Task: estimate the r²SCAN result for SmPtAl (space group Pnma).
Answer: calculated density 10.14 g/cc, formation energy with respect to competing phases -54 meV/atom and DOS at E_F 0.56 per eV per atom

Task: estimate the r²SCAN result for Al3BC (space group P63/mmc).
Answer: computed min. direct gap 1.96 eV

Task: estimate the r2SCAN+rVV10 result for Mg9Si2Te12 (space group P-31m).
Answer: total magnetic moment per atom 0.00 Bohr magnetons per atom

Task: estimate the r²SCAN result for Tm3Pt3Ga8(110) (space group Immm).
Answer: surface energy 1.43 J/m2